Simulation summary

HSE gives FeRh₂Al₃ (P4/mmm, tetragonal) a C33 of 397.6 GPa, a C44 of 133.0 GPa, a ν (Hill average) of 0.235, a vL (polycrystal) of 7.191 km s⁻¹, a transverse elastic wave velocity in the polycrystal of 4.231 km s⁻¹ and a Debye temperature from elastic constants of 601.9 K. TM gives Sc6S2Se2Te5 (C2/m) (remark: doubtful: it includes the strain energy of another functional's geometry) an enthalpy of formation of -1.5 eV atom⁻¹. LDA predicts that Zn₃N₂ (zinc nitride) (P6₃/mmc, hexagonal) has a bulk modulus B0 of 169 GPa. LAK predicts that Sn₃P₂Se₆ (P-3, trigonal) (remark: doubtful: it includes the strain energy of another functional's geometry) has an enthalpy of formation of -0.2 eV atom⁻¹. HSE gives MnZnCd₂In₃ (C2/m, monoclinic) an enthalpy of formation of 0.1 eV atom⁻¹. GGA-PBEsol predicts that MnWN₂ (P6₃/mmc, hexagonal) has a unit-cell parameter a of 2.834 Å, a length of lattice vector c of 10.61 Å, a D_calc of 12.01 g cm⁻³ and a ⟨dNN⟩ of 2.097 Å. When MnWN2 (P63/mmc) is measured, a = 2.922, c = 10.897 Å (β, X-ray powder diffraction). r²SCAN predicts that YAl₂Ga₆ (P6/mmm, hexagonal) has a D_calc of 5.665 g cm⁻³, a ⟨dNN⟩ of 2.663 Å and a ⟨d⟩ from the Y site to its 14 NNs of 3.092 Å. GGA-PBEsol predicts that SrMgPd₂Hg (I-4m2, tetragonal) has an atomic volume of 22 Å3/atom. HSE gives Ni12AlSi3 (P4/mmm) (+4.5% uniaxial strain along [001]) an atomic volume of 11 Å3/atom. HSE predicts that ordered Mg₀.₅Cd₀.₅S (Amm2, orthorhombic) has a calculated lowest direct bandgap of 2.902 eV, a Hill shear modulus of 12.64 GPa, a Young's modulus (Voigt–Reuss–Hill average) of 33.30 GPa, a ν (Hill average) of 0.317, a vL (polycrystal) of 3.820 km s⁻¹ and a transverse elastic wave velocity in the polycrystal of 1.976 km s⁻¹. GGA-PBEsol gives UV₂ (P6/mmm, hexagonal) a DOS near EF (about ±0.2 eV) of 2.390 states/eV per atom and a mean magnitude of the group velocity on the Fermi surface of 1.995 10⁵ m/s. r²SCAN predicts that Sc₂SbS (R-3m, rhombohedral) has a bulk modulus B0 of 83 GPa. AM05 predicts that CsMoBr₆ (R-3m, rhombohedral) has a net magnetization of 0.1 Bohr magnetons per atom. WC predicts that Cu3Au-type PtNi₃ (biaxially strained by +2% in the (111) plane, cell otherwise fixed) has a DOS near EF (about ±0.2 eV) of 1.644 states/eV per atom, a mean magnitude of the group velocity on the Fermi surface of 2.500 10⁵ m/s, an electron spin polarization in an energy window around EF of -65.49 %, a max. atomic spin moment ms of 0.741 Bohr magnetons, a spin-orbit-induced magnetic anisotropy energy (positive for an easy axis) of 0.086 meV/atom and a MCA energy density (+ easy axis, − easy plane) of 1.139 MJ/m³. HSE predicts that RbIF₆ (R-3m, rhombohedral) has a calculated lowest direct bandgap of 5.206 eV and a median optical transition energy of 9.539 eV. PET-OMat-S (machine-learned potential) predicts that YZn3Al2 (Cmmm) has a Hill shear modulus of 41.21 GPa, a Young's modulus (Voigt–Reuss–Hill average) of 104.7 GPa, a ν (Hill average) of 0.271, a vL (polycrystal) of 4.996 km s⁻¹, a transverse elastic wave velocity in the polycrystal of 2.801 km s⁻¹ and a Debye temperature from elastic constants of 355.1 K.